First-principles data

When AuIrTeBr2 (C2/m) is calculated with r2SCAN+rVV10, the volume is 28.0 Å³/atom.

When K2CoPdF6 (R-3) is calculated with r2SCAN+U, the volume is 14.4 Å³/atom.

When Cs2CrI3Br (Fmm2) is calculated with r2SCAN+U, the volume is 51.0 Å³/atom.

When RbMg8Se8Br (Pm) is calculated with r2SCANh, the volume is 27.9 Å³/atom.